DFT results

B2 RhZr was studied in MACE-MPA-0 (machine-learned potential), where its polycrystalline longitudinal sound velocity equals 4.746 km s⁻¹, its shear sound speed (polycrystalline) equals 1.860 km s⁻¹ and its θ_D from the mean sound velocity equals 239.3 K. In experiments on RhZr (phase not stated), the Debye temperature is 300 K (calorimetric).

Within PBEsol, HgPbS₂ (mercury lead sulfide) in P4/mmm, #123 is found to have a lowest optical phonon frequency at Γ (imaginary shown as negative) of 31.27 cm⁻¹.

BeCo₂Si (beryllium cobalt silicide) in Fm3̄m, #225 (on the lattice of MnCo2Si) was studied in PBEsol, where its average nearest-neighbor distance ⟨d_NN⟩ equals 2.407 angstrom and its average distance from the Be site to its 8 nearest neighbors equals 2.407 angstrom.

Within r2SCAN, B2 IrAl in Pm-3m (-1% uniaxial strain along [111]) (remark: doubtful) is found to have an electronic DOS in a window of about ±0.2 eV centered on the Fermi energy of 0.212 states/eV per atom.

Within r2SCAN, the Cd-Pt compound CdPt₇ in Fm3̄m, #225 (remark: doubtful) is found to have an electronic DOS in a window of about ±0.2 eV centered on the Fermi energy of 1.042 states/eV per atom.

Sn₃GeO₈ in C2/m, #12 (+1% biaxial strain in the (001) plane) was studied in PBE, where its electron effective mass m* equals 0.16 m_e.

Within PBE0@PBE, HfSn3O8 in C222 (-0.75% biaxial strain in the (001) plane) is found to have a computed smallest valence-to-conduction band gap at the same k-point of 5.082 eV.

Within SevenNet-0 (machine-learned potential), a sheet of SnSc2Te4 is found to have a mean in-plane stiffness (2D Young's modulus) of 50.77 N/m.

wurtzite SiGe in P63mc was studied in SCAN, where its atomic volume equals 21.3 Å3/atom.

Ti6CN5 in P2/m was studied in GFN1-xTB (tight binding) (remark: without LO-TO splitting), where its highest-frequency Γ mode without LO–TO splitting equals 541 cm⁻¹.

In₂PAs in P4̄m2, #115 (+2% uniaxial strain along [100]) was studied in PBE, where its atomic volume equals 28.1 Å3/atom.

Al2AsSb in P3m1 (-3% biaxial strain in the (0001) plane, other dimensions held) was studied in PBEsol, where its strain energy equals 23.40 meV/atom and its ⟨σ_∥⟩ (tension positive) equals -5.060 GPa.

Within optB88-vdW, a sheet of InTe (on the lattice of InSe) (remark: without LO-TO splitting) is found to have a highest-frequency Γ mode without LO–TO splitting of 216 cm⁻¹.

Within PBE+D3(BJ), Mo₃ReS₈ (molybdenum rhenium sulfide) in Imm2, #44 (at 2 GPa) is found to have a unit-cell parameter a of 3.115 angstrom, a lattice parameter b of 23.58 angstrom, a lattice parameter c of 5.414 angstrom, a density ρ of 6.101 g/cm³, an average nearest-neighbor distance ⟨d_NN⟩ of 2.387 angstrom and a shortest Re–neighbor distance in the first coordination shell of 2.368 angstrom.

Within PBE+D3(BJ), 1T-HfSe₂ in P3̄m1, #164 (+1.6% biaxial strain in the (0001) plane) is found to have a strain energy of 5.176 meV/atom and a ⟨σ_∥⟩ (tension positive) of 2.134 GPa.

Al₃NPAs in P3m1, #156 (-2.4% biaxial strain in the (0001) plane) was studied in HSE06, where its computed bandgap equals 0.00 eV.